- Si, nickel–nitrogen complex (Ni<sub>i</sub>–N<sub>Si</sub>), overall spin moment 1 μB when the defect charge is 0, 0 μB when it is -1: HISS + one-dimensional multiphonon theory with HSE06 coupling (remark: from an extrapolated curve; other routes probably dominate; such values missed their lab check badly, and real capture can be far faster) direct multiphonon capture cross-section at 300 K (hole capture at charge -1) 2.5e-20 cm²